AlVS$_4$ (I-4) by PET-OMat-S (machine-learned potential) → elastic constant C44 12.61 GPa
MnCrP$_2$ (P-3m1) by PET-OMat-S (machine-learned potential) → elastic constant C44 196.0 GPa, Poisson's ratio (Hill average) 0.263, longitudinal speed of sound in a polycrystal 6.907 km/s, transverse speed of sound in a polycrystal 3.920 km/s, elastic Debye temperature 559.8 K
Y$_2$ScInN$_4$ (I-4m2) by PET-MAD-S 1.6+D3(BJ) (machine-learned potential) → elastic constant C44 116.9 GPa, Poisson's ratio (Hill average) 0.232, longitudinal speed of sound in a polycrystal 7.362 km/s, transverse speed of sound in a polycrystal 4.351 km/s, elastic Debye temperature 606.5 K
Ga2TeSe (P-6m2) by PBE+D3(BJ) → elastic constant C44 12.29 GPa, Poisson's ratio (Hill average) 0.233
BaSrZr2O6 (Amm2) by rigid-ion Morse (force field) (remark: doubtful) → elastic constant C44 75.59 GPa, Poisson's ratio (Hill average) 0.263, longitudinal speed of sound in a polycrystal 7.429 km/s, transverse speed of sound in a polycrystal 4.211 km/s, elastic Debye temperature 570.6 K
Ga3Al2N2As3 (R3m) by MACE-MPA-0 (machine-learned potential) → elastic constant C44 32.89 GPa, Poisson's ratio (Hill average) 0.335, Vickers hardness (empirical estimate) 4.709 GPa, longitudinal speed of sound in a polycrystal 5.112 km/s, transverse speed of sound in a polycrystal 2.546 km/s, elastic Debye temperature 325.7 K
CdZn$_5$S$_6$ (P3m1) by PET-OMAD-S (machine-learned potential) → elastic constant C44 24.79 GPa
Tl$_2$Te$_5$ (I4/m) by PET-OMat-S (machine-learned potential) → elastic constant C44 9.24 GPa, Poisson's ratio (Hill average) 0.249, longitudinal speed of sound in a polycrystal 2.182 km/s, transverse speed of sound in a polycrystal 1.261 km/s, elastic Debye temperature 124.6 K
HgZnS$_2$ (P6$_3$mc) by Stillinger-Weber (force field) → elastic constant C44 22.93 GPa, Poisson's ratio (Hill average) 0.354, longitudinal speed of sound in a polycrystal 4.499 km/s, transverse speed of sound in a polycrystal 2.140 km/s, elastic Debye temperature 254.6 K
wurtzite AlAs (P6$_3$mc), in the GaAs lattice by GFN1-xTB (tight binding) → elastic constant C44 21.35 GPa, Poisson's ratio (Hill average) 0.198, longitudinal speed of sound in a polycrystal 4.416 km/s, transverse speed of sound in a polycrystal 2.710 km/s, elastic Debye temperature 308.5 K [experimental value: unstrained AlAs (F-43m): longitudinal speed of sound = 5.7 km/s (approximate, derived from GaAs/AlAs superlattice line frequencies with elastic model, along growth axis, Raman folded acoustic phonons); unstrained AlAs (sphalerite, F-43m): Debye temperature = 400 K; unstrained AlAs (zincblende, F-43m): Poisson's ratio = 0.3]
ZrSi2C3 (P63mc) by SevenNet-0 (machine-learned potential) → elastic constant C44 36.00 GPa, Poisson's ratio (Hill average) 0.346, longitudinal speed of sound in a polycrystal 8.315 km/s, transverse speed of sound in a polycrystal 4.037 km/s, elastic Debye temperature 584.9 K
Ti$_4$CdSnC$_2$ (P-6m2) by SevenNet-l3i5 (machine-learned potential) → elastic constant C44 43.69 GPa
Ge$_9$Sn (R3m) by PET-OMAD-S (machine-learned potential) → elastic constant C44 29.46 GPa, Poisson's ratio (Hill average) 0.259, Vickers hardness (empirical estimate) 5.102 GPa, longitudinal speed of sound in a polycrystal 4.406 km/s, transverse speed of sound in a polycrystal 2.512 km/s, elastic Debye temperature 288.4 K
NbB$_2$ (P6/mmm), in the VB$_2$ lattice by PET-MAD-S 1.6 (machine-learned potential) → elastic constant C44 444.7 GPa, Poisson's ratio (Hill average) 0.248, longitudinal speed of sound in a polycrystal 10.95 km/s, transverse speed of sound in a polycrystal 6.342 km/s, elastic Debye temperature 1060 K
Cu by GGA-PBE → elastic constant C44 81.59 GPa [experimental value: C44 = 75.7 GPa (fcc)]
SnGeO$_4$ (P-42$_1$m) by rigid-ion Morse (force field) → elastic constant C44 140.3 GPa, Poisson's ratio (Hill average) 0.260, longitudinal speed of sound in a polycrystal 8.039 km/s, transverse speed of sound in a polycrystal 4.577 km/s, elastic Debye temperature 688.9 K